Computed values

Task: estimate the LAK on r²SCAN geometries result for an O atom (bonded to 2 In and 2 Ga; 2.57 Å from the defect) at an O vacancy holding one H (charge -1; as H on metal; the missing O was bonded to 2 In and 1 Ga; nearest metals Ga at 1.5 Å, In at 2.0 Å, In at 2.6 Å, In at 3.2 Å and Ga at 3.2 Å) in amorphous In-Ga-O with In:Ga = 2:1 (remark: such values missed their lab check; a learned potential made the glass; it may ionize in a larger cell; metals trap two of the electrons, and in HSE06 such forms are almost never as stable as charge +1).
Answer: quadrupole coupling C_Q of ¹⁷O 1.99 MHz

Task: estimate the PBEsol result for a lone Mg adatom at a step of Rh(100) whose edge runs along a close-packed row.
Answer: distance to the nearest Rh atom (at the step's foot) 2.67 Å, Bader charge (at the step's foot) 1.37 e and magnitude of its Hirshfeld spin moment (at the step's foot) 0.00 μB

Q: What does ωB97M-V/C-PCM//B3LYP-D4 give for the aqueous cleavage of the Si-O bond of Si(CH3)2-O in the ring Si(CH3)2O(SiH2O) (a cluster model of a low-k organosilicate) by acid hydrolysis with H3O⁺ (3 further explicit waters, etchant at 1 mol/L, an alternative to the lowest path found, direct path with no adduct) (remark: this method missed its lab check; probably too high, as the hydronium must stay beside the bond)?
A: The Gibbs energy barrier at 25 °C (largest rise from the reactants or any minimum reached first) is 57.8 kJ/mol.

Task: estimate the r2SCAN result for O vacancy in amorphous In–Zn–O with a cation ratio In:Zn of 1:3 (153-atom sample no. 1) (remark: a learned potential made the glass; not checked against measurements; corrected for the glass's own relaxation).
Answer: long-range migration barrier from the deepest site (charge +2) 1.48 eV

Task: estimate the r²SCAN + T-matrix result for N in an interstitial position in zinc-blende indium monophosphide [F-43m, #216] (neutral, 1 unpaired electron) (remark: not checked against measurements; leaves out scattering by the defect's spin or reorientation; rough, as an atom is too loosely held to be harmonic).
Answer: lowest resonant phonon-scattering frequency (sharp or broad, from the scattering phase shifts) 1.4 THz

Q: What does HSE06 give for Rh on the Zr site in monoclinic zirconium(IV) oxide (charge -2, spin 1/2, about C1 symmetry, nucleus: O with 3 Zr at 2.04 to 2.20 Å, 4.63 Å from the atom with the most spin) (remark: this charge is never the stable one)?
A: The principal ¹⁷O hyperfine value (smallest in size) is -0.78 MHz, the principal ¹⁷O hyperfine value (middle in size) is -0.85 MHz, the principal ¹⁷O hyperfine value (largest in size) is -2.81 MHz and the core-polarization part of the isotropic ¹⁷O hyperfine coupling is 0.47 MHz.

Q: What does harmonic transition-state theory on r²SCAN+rVV10//rev-vdW-DF2 give for the bond-breaking step that turns adsorbed CO<sub>2</sub> into adsorbed CO plus oxygen adatom on Hf/N-terminated HfN(100) (remark: the same calculation in rev-vdW-DF2 missed its lab check on barriers)?
A: The log10 of the forward rate constant in s⁻¹ (200 °C) is 9.2, the log10 of the forward rate constant in s⁻¹ (300 °C) is 10.0, the log10 of the forward rate constant in s⁻¹ (400 °C) is 10.6, the log10 of the backward rate constant in s⁻¹ (300 °C, per site at unit coverages) is 9.7 and the log10 of the reaction probability per collision from the gas (300 °C) is 0.0.

Task: estimate the optB88-vdW//rev-vdW-DF2 result for HCOOH* → COOH* + H* on acac-precovered Ir(211) (1.6 acac/nm²) (1.82 nm² cell, acac: acetylacetonate) (remark: the same calculation in rev-vdW-DF2 missed its lab check on clean surfaces' barriers; the layer rearranges into a lower form than its reference; the layer has a lower arrangement that the search missed; counts from the reactant's rearranged layer; the top may be too high, as its layer is in a higher form than the reactant's; the search may have missed a lower arrangement of the layer).
Answer: activation barrier from the adsorbed reactant 0.32 eV

Q: What does r²SCAN ΔSCF on r²SCAN+rVV10 geometries give for an F atom (in C5HF6O2, which has no bond to the surface; bonded to C; one of 6 alike) of reacted hexafluoroacetylacetone (enol) (split into C5HF6O2 (with no bond to the surface) and H (on N)) on (3NH<sub>2</sub> + NH<sub>3</sub>)/GaN(0001) with one adsorbate on each top-layer Ga (coverage 0.95 per nm²) (remark: not checked against measurements; the slab has an unscreened polarization field; other products may be lower)?
A: The core-level F 1s binding-energy shift (relative to F bonded to C in gaseous Hhfac, a mean over 6 such atoms) is -2.41 eV, the initial-state part of the F 1s shift (relative to F bonded to C in gaseous Hhfac, a mean over 6 such atoms) is -1.55 eV and the final-state (screening) part of the F 1s shift (relative to F bonded to C in gaseous Hhfac, a mean over 6 such atoms) is -0.86 eV.

Q: What does r²SCAN on HSE06 geometries give for Sr on the Hf site complexed with N on the O site in hafnium zirconate (HfZrO<sub>4</sub>) [Pc, #7] (polar orthorhombic phase, Hf and Zr in alternate (001) planes, charge 0, spin 1/2, on the O site with 2 Hf and 1 Zr at a mean 2.11 Å, about C1 symmetry, nucleus: Hf with 7 O at 1.99 to 2.64 Å and 1 N at 2.17 Å, 2.17 Å from the atom with the most spin) (remark: the isotropic part lacks core polarization)?
A: The isotropic ¹⁷⁷Hf hyperfine coupling a is -17.1 MHz and the axial ¹⁷⁷Hf hyperfine coupling b (A∥ = a + 2b) is 0.88 MHz.

Task: estimate the HSE06 result for an O vacancy with 2 F atoms added near the interface between orthorhombic Hf<sub>0.5</sub>Zr<sub>0.5</sub>O<sub>2</sub>(100) and amorphous SiO<sub>2</sub> (5.7 Å into the amorphous SiO2 from interface 1) (remark: one site in one model; includes a wider rearrangement of the stack; not checked against measurements).
Answer: binding energy (positive if bound) relative to 2 free F atoms (Fermi level at the VBM of orthorhombic Hf0.5Zr0.5O2) 4.94 eV and binding energy (positive if bound) relative to 2 free F atoms (Fermi level at mid-gap of orthorhombic Hf0.5Zr0.5O2) 10.51 eV

Q: What does HSE06 on r²SCAN geometries give for a Ga atom (bonded to 4 O at 1.84 to 1.89 Å) in amorphous Ga-Zn oxide (Ga:Zn = 5:1) (defect-free, quenched sample 6) (remark: such values missed their lab check; a learned potential made the glass)?
A: The quadrupole coupling C_Q of ⁷¹Ga is 16.7 MHz.

Task: estimate the HSE06 result for a Ga vacancy near the interface of HfO2 on GaN(0001) (6.1 Å into the GaN from interface 1, the Ga face, (0001), of GaN against HfO2, at a site bonded to 4 N) (remark: one site in one model; shallow levels aren't counted; the defect moves or rebonds away from this site).
Answer: stable charge with the Fermi level at the VBM of GaN 4 e and stable charge with the Fermi level at the CBM of GaN -3 e

Task: estimate the r²SCAN ΔSCF result for a Ga atom (with a share of the trapped electrons; neighbours O at 1.87, 1.90 and 1.91 Å; nearest metal Ga at 2.54 Å; 1.59 Å from the defect) at an O vacancy with one H 2.2 Å away (charge -1; as H on metal; the missing O was bonded to 2 Ga and 1 Zn; the metals nearest to the vacant site are Ga at 1.6 Å, Ga at 1.6 Å, Zn at 2.1 Å, Ga at 3.2 Å and Zn at 3.4 Å) in amorphous InGaZnO4 (cooled at 3 K/ps) (remark: not checked against measurements; a learned potential made the glass; metals trap two of the electrons, and in HSE06 such forms are almost never as stable as charge +1; without the cell's charged background, about 0.2 eV higher per unit of positive charge).
Answer: core-level Ga 2p binding-energy shift (relative to its element's mean in the defect-free film) -0.29 eV

Q: What does HSE06 give for an O dangling bond (backed by one Si) near the interface of SiO2 on 3C-SiC(001) (3.6 Å into the amorphous SiO2 from interface 1) (remark: one site in one model; its depth differs with its charge)?
A: The net spin moment (charge state -1) is 0.00 μB, the length of the O atom's shortest bond, to Si (charge state -1) is 1.591 Å and the intrinsic atomic orbital (IAO) charge of the O atom (charge state -1) is -0.97 e.

Q: What does r²SCAN+rVV10 with HSE06 band edges give for F on Te's site in zinc-blende CdTe [F-43m] (remark: such peaks were too low in GaN; this method missed its lab check on levels)?
A: The emission peak if radiative (hole capture at charge -1) is 0.44 eV.

Task: estimate the HISS result for H in an interstitial position complexed with Nb on the Hf site in monoclinic hafnium(IV) oxide (net spin 0 μB at charge +2 and 1 μB at charge +1, in a metastable form at charge +1) (remark: the pair isn't bound at some charges; such values missed their lab check).
Answer: vertical emission energy if radiative (electron capture at charge +2) 1.63 eV and vertical photoionization energy (electron release from charge +1) 3.64 eV

Task: estimate the LAK on r²SCAN geometries result for an O atom (neighbours Zn at 2.02 Å (which has 5 O), In at 2.11 Å (5 O), In at 2.19 Å (5 O), In at 2.21 Å (5 O); 2.55 Å from the defect) at an O vacancy holding two H (charge 0; as two H on metals; the missing O was bonded to 4 In; nearest metals In at 2.1 Å, In at 2.2 Å, In at 2.5 Å, In at 2.5 Å and Ga at 3.6 Å) in amorphous indium gallium zinc oxide with an atomic ratio of In:Ga:Zn = 3:1:2 (remark: such values missed their lab check; a learned potential made the glass).
Answer: quadrupole coupling C_Q of ¹⁷O 2.81 MHz and field-gradient asymmetry η 0.78

Task: estimate the RPBE//rev-vdW-DF2 result for the loss of one H atom from adsorbed CH<sub>3</sub>CH<sub>2</sub>OH to the Mo(110) surface, leaving CH<sub>3</sub>CHOH* and H*, at a N(CH<sub>3</sub>)<sub>2</sub> precoverage of 4.5 per nm² (1.12 nm² cell) (remark: the layer rearranges into a higher form than its reference, and a lower one may exist; it binds differently on the clean surface).
Answer: energy of the transition state less that on the clean surface, both relative to the gas 1.14 eV

Q: What does LAK on r²SCAN geometries give for an O atom (bonded to 4 Zn; 2.86 Å from the defect) at interstitial H (charge -1; as H on metal; nearest metals Zn at 1.7 Å, Zn at 1.8 Å, Zn at 2.8 Å, Zn at 3.3 Å and Zn at 3.4 Å) in amorphous Ga-Zn-O with Ga:Zn = 1:5 (remark: such values missed their lab check; a learned potential made the glass; usually not the lowest form at this charge)?
A: The quadrupole coupling C_Q of ¹⁷O is 2.22 MHz.

Task: estimate the HSE06 on r²SCAN geometries result for an O atom (bonded to 1 In and 2 Ga; 2.63 Å from the defect) at interstitial H (charge -1; as a hydroxyl; nearest metals Zn at 2.3 Å, Zn at 2.5 Å, Ga at 2.6 Å, Ga at 2.6 Å and Zn at 2.7 Å) in amorphous In-Ga-Zn oxide (In:Ga:Zn = 1:3:6) (remark: such values missed their lab check; a learned potential made the glass; it may ionize in a larger cell; metals trap two of the electrons, and in HSE06 such forms are almost never as stable as charge +1).
Answer: quadrupole coupling C_Q of ¹⁷O 5.32 MHz

Q: What does r²SCAN on HSE06 geometries give for Y on the Al site complexed with B on the Al site in wurtzite aluminium nitride (charge +1, spin 1/2, about Cs symmetry, nucleus: Al with 4 N at 1.87 to 1.89 Å, 4.61 Å from the atom with the most spin, mean of 2 alike) (remark: the isotropic part lacks core polarization)?
A: The isotropic ²⁷Al hyperfine coupling a is 4.06 MHz and the axial ²⁷Al hyperfine coupling b (A∥ = a + 2b) is 1.30 MHz.

Q: What does r²SCAN+rVV10 give for antipolar Pbca-HfO<sub>2</sub> with 6.25% of the host cations replaced by scandium and 1.56% of the oxygen sites left vacant to compensate (clamped to the polar phase's (111) plane at -2% biaxial strain, in its own lowest orientation, one quasi-random Hf30Sc2O63 cell)?
A: The volume per cation site is 32.29 Å³ and the mean in-plane stress (positive if tensile) is -7.4 GPa.

Task: estimate the HISS result for V_O with added N near the a-HfO<sub>2</sub>/a-In<sub>3</sub>GaZn<sub>2</sub>O<sub>8</sub> interface (2.9 Å into the amorphous In3GaZn2O8 from interface 1) (remark: one site in one model; includes a wider rearrangement of the stack; its depth differs with its charge; the same calculation in HSE06 missed its lab check).
Answer: transition level above valence band of amorphous In3GaZn2O8 (+4/+3) 1.69 eV

Task: estimate the HSE06-D3(BJ)//r²SCAN+rVV10 result for the etch step (*Ge)2GeF2 + F(g) → (*Ge)GeF3 + *Ge• (F• breaking the Ge-Ge back bond; once the site has reacted with 1 HF) on H-terminated Ge(100)-(2×1), one H per dimer atom (1.28 nm² cell) (remark: not checked against measurements; its electronic state is in doubt).
Answer: reaction energy (from the separated reactants to the product) -2.95 eV

Q: What does HSE06 give for Ru in an interstitial position in 4H-carborundum [P6<sub>3</sub>mc, #186] (net spin 0 μB at charge +2 and 1 μB at charge +1) (remark: such energies were too low in their lab check)?
A: The vertical emission energy if radiative (electron capture at charge +2) is 0.76 eV, the vertical photoionization energy (electron release from charge +1) is 1.46 eV, the vertical emission energy if radiative (hole capture at charge +1) is 1.68 eV and the vertical photoionization energy (hole release from charge +2) is 2.38 eV.

Q: What does r²SCAN+rVV10 give for one H2O molecule in ZnSnO<sub>3</sub> with an amorphous structure (remark: not checked against measurements; a learned potential made the glass; for the intact gas, which may also react with the glass; may be too low, as a cell with no path isn't counted; in some cells the energy may include a settling of the glass, or a lower site may be missing)?
A: The barrier to diffusion (highest point of the easiest path through the glass, relative to the lowest site, median from one cell) is 3.14 eV and the barrier to diffusion with zero-point energy (highest point of the easiest path through the glass, relative to the lowest site, median from one cell) is 3.09 eV.

Q: What does r²SCAN+rVV10 give for a single Al adatom on Si(100)-(2×1), with one OH and one H on each dimer, and every OH on the same side of the row (remark: this method missed its lab check on barriers; the adatom is only metastable, as it can react with the surface; may depend on the cell and k-mesh)?
A: The hopping diffusion barrier in the second easiest direction is 0.784 eV.

Task: estimate the HSE06-D3(BJ)//r²SCAN+rVV10 result for the ligand transfer F* + GeCl4 → Cl* + GeFCl3, which hands Cl to the added Al atom (originally bonded to 5 F) on α-AlF<sub>3</sub>(01-12) with one extra AlF<sub>3</sub> formula unit (1.92 nm² cell) (remark: r2SCAN+rVV10 missed its lab check on barriers; a higher saddle may lie on the way; a lower path may exist; the barrier may be largely the molecule's release from another site).
Answer: activation barrier (from the adsorbed state) 1.33 eV, transition-state energy (relative to the separated reactants) 0.67 eV and reverse barrier (from the adsorbed products) 0.42 eV

Task: estimate the r2SCAN result for an In atom (bonded to 5 O; to 6 O without the defect; 2.33 Å from the defect) at an O vacancy (charge +2; the missing O was bonded to 2 In and 2 Zn; nearest metals Zn at 2.3 Å, In at 2.3 Å, In at 2.3 Å, Zn at 2.8 Å and Zn at 3.2 Å) in amorphous indium gallium zinc oxide with an atomic ratio of In:Ga:Zn = 1:1:2 (remark: not checked against measurements; a learned potential made the glass; without the cell's charged background, about 0.2 eV higher per unit of positive charge; with the core hole its sign may differ).
Answer: initial-state In 1s binding-energy shift (relative to its element's mean in the defect-free film) 0.26 eV and initial-state In 1s binding-energy shift (relative to the same atom without the defect) 0.83 eV

Task: estimate the DLPNO-CCSD(T)/CBS//B3LYP-D4 plus ωB97M-V/SMD solvation result for the aqueous cleavage of the Si-Si bond of SiF3-SiH2F (a cluster model of silicon) by water (3 further explicit waters, in pure water, associative path) (remark: this method missed its lab check).
Answer: Gibbs energy of the reactant complex relative to the separated reactants (25 °C) 8.8 kJ/mol, Gibbs energy of the first transition state relative to the separated reactants (Si-O forms and H transfer, 25 °C) 51.1 kJ/mol, Gibbs energy of the intermediate relative to the separated reactants (adduct, 25 °C) 15.5 kJ/mol, Gibbs energy of the second transition state relative to the separated reactants (Si-Si breaks and 3 H transfers, 25 °C) 96.8 kJ/mol and Gibbs energy of the product complex relative to the separated reactants (25 °C) -104.2 kJ/mol

Q: What does HSE06 give for Zn_Hf defect near the interface between amorphous HfO<sub>2</sub> and the amorphous InGaZn<sub>4</sub>O<sub>7</sub> beneath it (1.1 Å into the amorphous HfO2 from interface 2, at a site bonded to 6 O) (remark: one site in one model; a metastable level; involves a charge at which the stack's own anions bond to each other; this method missed its lab check; includes rebonding)?
A: The mass-weighted displacement ΔQ between the charge states (0/-1) is 18.6 amu^½ Å.